{"compound": "SiO2", "space_group": "P6222", "method": "MPB, on r2SCAN with the gap of HSE06", "shortest wavelength at which a waveguide's dispersion is anomalous [nm]": 880}
{"compound": "Mg2Mo3O8", "space_group": "P63mc", "method": "MPB, on r2SCAN with the gap of HSE06", "shortest wavelength at which a waveguide's dispersion is anomalous [nm]": 717}
{"compound": "Al2Si2O7", "space_group": "C2/m", "method": "MPB, on r2SCAN with the gap of HSE06", "shortest wavelength at which a waveguide's dispersion is anomalous [nm]": 537}
{"compound": "NaSiB6", "space_group": "Imma", "method": "MPB, on r2SCAN+rVV10 with the gap of HSE06", "shortest wavelength at which a waveguide's dispersion is anomalous [nm]": 579}
{"compound": "chalcopyrite CaGeN2", "method": "MPB, on r2SCAN with the gap of HSE06", "shortest wavelength at which a waveguide's dispersion is anomalous [nm]": 587}
{"compound": "TiSn3Ge4O16", "space_group": "P2", "method": "MPB, on r2SCAN with the gap of HSE06", "shortest wavelength at which a waveguide's dispersion is anomalous [nm]": 619}
{"compound": "orthorhombic ZnSiN2", "space_group": "Pna21", "method": "MPB, on r2SCAN with the gap of HSE06", "shortest wavelength at which a waveguide's dispersion is anomalous [nm]": 528}
{"compound": "chalcopyrite LiInS2", "method": "MPB, on r2SCAN with the gap of HSE06", "shortest wavelength at which a waveguide's dispersion is anomalous [nm]": 777}
{"compound": "SnSeS", "space_group": "R3m", "method": "MPB, on r2SCAN with the gap of HSE06", "remark": "the shortest wavelength that was tried", "shortest wavelength at which a waveguide's dispersion is anomalous [nm]": 1094}
{"compound": "beta-TeO3", "method": "MPB, on r2SCAN with the gap of HSE06", "shortest wavelength at which a waveguide's dispersion is anomalous [nm]": 778}
{"compound": "LiCuTe", "space_group": "R-3m", "method": "r2SCAN+D4 with the gap of HSE06", "shortest wavelength at which a waveguide's dispersion is anomalous [nm]": 770}
{"compound": "ordered Cd0.5Zn0.5S", "space_group": "I-42d", "method": "MPB, on r2SCAN with the gap of HSE06", "shortest wavelength at which a waveguide's dispersion is anomalous [nm]": 753}
{"compound": "ordered In0.2Al0.8As", "space_group": "I-4", "method": "MPB, on r2SCAN+rVV10 with the gap of HSE06", "shortest wavelength at which a waveguide's dispersion is anomalous [nm]": 704}
{"compound": "ordered Sr0.25Ca0.75Cl2", "space_group": "Pm-3m", "method": "MPB, on r2SCAN with the gap of HSE06", "shortest wavelength at which a waveguide's dispersion is anomalous [nm]": 671}
{"compound": "wurtzite BeTe", "method": "MPB, on r2SCAN+rVV10 with the gap of HSE06", "shortest wavelength at which a waveguide's dispersion is anomalous [nm]": 618}
{"compound": "WS2", "space_group": "R3m", "method": "MPB, on r2SCAN with the gap of HSE06", "remark": "the shortest wavelength that was tried", "shortest wavelength at which a waveguide's dispersion is anomalous [nm]": 1041}
{"compound": "AlBO3", "space_group": "P21/c", "method": "MPB, on r2SCAN with the gap of HSE06", "shortest wavelength at which a waveguide's dispersion is anomalous [nm]": 455}
{"compound": "Hf7Zr8GeO32", "space_group": "I-42m", "method": "MPB, on r2SCAN with the gap of HSE06", "shortest wavelength at which a waveguide's dispersion is anomalous [nm]": 504}
{"compound": "Be2Si3CN4", "space_group": "I-4m2", "system": "gap: G0W0", "method": "MPB, on r2SCAN with the gap of G0W0@r2SCAN", "shortest wavelength at which a waveguide's dispersion is anomalous [nm]": 467}
{"compound": "SiS", "space_group": "Pnma", "method": "r2SCAN+D4 with the gap of HSE06", "shortest wavelength at which a waveguide's dispersion is anomalous [nm]": 2388}
{"compound": "wurtzite BeS", "space_group": "P63mc", "system": "gap: G0W0", "method": "MPB, on r2SCAN+rVV10 with the gap of G0W0@r2SCAN", "shortest wavelength at which a waveguide's dispersion is anomalous [nm]": 521}
{"compound": "CaBi2Mg2Si3O12", "space_group": "I41/acd", "method": "MPB, on r2SCAN with the gap of HSE06", "shortest wavelength at which a waveguide's dispersion is anomalous [nm]": 640}
{"compound": "calcite-type GaBO3", "space_group": "R-3c", "method": "MPB, on r2SCAN with the gap of HSE06", "shortest wavelength at which a waveguide's dispersion is anomalous [nm]": 511}
{"compound": "BaB6O10", "space_group": "P21", "method": "MPB, on r2SCAN with the gap of HSE06", "shortest wavelength at which a waveguide's dispersion is anomalous [nm]": 467}
{"compound": "CaSiN2", "space_group": "Pna21", "method": "MPB, on r2SCAN with the gap of HSE06", "shortest wavelength at which a waveguide's dispersion is anomalous [nm]": 611}
{"compound": "LaB3O6", "space_group": "R3", "method": "MPB, on r2SCAN with the gap of HSE06", "shortest wavelength at which a waveguide's dispersion is anomalous [nm]": 479}
{"compound": "rhombohedral BaTiO3", "method": "MPB, on r2SCAN with the gap of HSE06", "shortest wavelength at which a waveguide's dispersion is anomalous [nm]": 648}
{"compound": "Li2Zn2S3", "space_group": "R-3m", "method": "MPB, on r2SCAN with the gap of HSE06", "shortest wavelength at which a waveguide's dispersion is anomalous [nm]": 683}
{"compound": "Be2Ga4Sn2SiO14", "space_group": "P21", "method": "MPB, on r2SCAN with the gap of HSE06", "shortest wavelength at which a waveguide's dispersion is anomalous [nm]": 576}
{"compound": "LiScP2S6", "space_group": "P-31c", "method": "MPB, on r2SCAN with the gap of HSE06", "shortest wavelength at which a waveguide's dispersion is anomalous [nm]": 680}
{"compound": "α-spodumene (LiAlSi2O6)", "method": "MPB, on r2SCAN with the gap of HSE06", "shortest wavelength at which a waveguide's dispersion is anomalous [nm]": 558}
{"compound": "2H-SnS2", "space_group": "P-3m1", "method": "MPB, on r2SCAN with the gap of HSE06", "shortest wavelength at which a waveguide's dispersion is anomalous [nm]": 662}